Calculated properties

LDA gives tetragonal ordered Cs0.5Rb1.5PdH4 (P-4, tetragonal) (pressure: 2 GPa) a theoretical lowest direct band-gap energy E_dir of 2.944 eV.

PET-OMAD-S (machine-learned potential) predicts that monoclinic V5Pd (C2/m, monoclinic) has a V/N of 13.2 Å³/atom.

HSE06 gives tetragonal ordered Sc0.6Al0.4N (I-4m2, tetragonal) (cell parameters taken from Sc3Ga2N5) a theoretical lowest direct band-gap energy E_dir of 3.283 eV.

r2SCAN predicts that rhombohedral SnSi5 (R32, rhombohedral) (cell parameters taken from GeSi5) has an average nearest-neighbor distance of 2.338 Å and a mean bond length between the Sn site and its 4 nearest neighbours of 2.551 Å.